Calculated properties

formula & case & functional & remark & electron affinity (face with the higher vacuum level) [eV] & electron affinity (face with the lower vacuum level) [eV] \\
\hline
nonpolar o-phase (Pbcn) Hf0.5Zr0.5O2 (010) film with 6 layers of metal ions and vacuum on both sides & cations ordered in alternating Hf and Zr planes, 1 H2O added to each face of the 26 Å² surface cell, Miller indices for a 4.9 × 5.7 × 5.2 Å cell & r2SCAN+rVV10 & not checked against measurements; it may have no barrier to the lower form; sensitive to the arrangement of H; only metastable; the k-mesh can miss a band edge & 2.53 & 2.00 \\